Computed values

Calculations on a neutral Mg-on-Rh antisite defect (Mg_{Rh}) in MgRh2PdB (P4/mmm) (supercell of 30 atoms) with BEEF-vdW yield a density of states within about 0.4 eV of the Fermi level of 0.612 states/eV per atom.
Calculations on Cd substituting for Co in fluorite-type CoSi2 (Fm-3m) (1 in 16) with r2SCAN yield a density of states within about 0.4 eV of the Fermi level of 0.295 states/eV per atom.
With PBEsol, we obtain for Zn replacing Pd (Zn_{Pd}) in PdNi3GeSi3 (R3) (on 1 of 4 sublattice sites) a density of states within about 0.4 eV of the Fermi level of 0.425 states/eV per atom.
With HSE06, we obtain for Zr substituting for Ti in TiMo2Al8 (Cm) (1 in 5) a density of states within about 0.4 eV of the Fermi level of 0.282 states/eV per atom.
With r²SCAN+D3(BJ)-ATM, we obtain for a neutral Cu-site vacancy (V_{Cu}) in TiCu4ZnAl2 (P4/mmm) (supercell of 32 atoms) a density of states within about 0.4 eV of the Fermi level of 0.410 states/eV per atom.
Calculations on Co replacing Pt (Co_{Pt}) in Pt3Cu5 (R-3m) (on 1 of 12 sublattice sites) with r2SCAN yield a density of states within about 0.4 eV of the Fermi level of 0.472 states/eV per atom, a spin polarisation near the Fermi level of -5.58 % and a largest spin moment on one atom of 1.999 μB.
Calculations on neutral interstitial He (He_{i}) in CuIn (I4/m) (supercell of 24 atoms) with PBEsol yield a density of states within about 0.4 eV of the Fermi level of 0.353 states/eV per atom.
With SG4, we obtain for Zn replacing Ge (Zn_{Ge}) (4-fold site) in ordered LaIr2Ge1.5Si0.5 (C222) (on 1 of 9 sublattice sites) a density of states within about 0.4 eV of the Fermi level of 0.546 states/eV per atom.